| Formula | Symmetry | Method | Result |
|---|---|---|---|
| Ti4Mn4N | Pmna | r2SCAN | shear modulus 93 GPa; modulus of elasticity in tension 210 GPa |
| NdY2ZrCr6Mn2Al6C6 | Cm | r2SCAN | density 5.36 g cm⁻³; decomposition energy ΔE_d (compound minus competing phases) 35 meV atom⁻¹; DOS at E_F 0.38 per eV per atom |
| IrZn4C3 | P-1 | r2SCAN | cell volume per atom 12.9 Å³ per atom |
| YFeGeH | P4/nmm | r2SCAN | E_f -0.63 eV atom⁻¹ |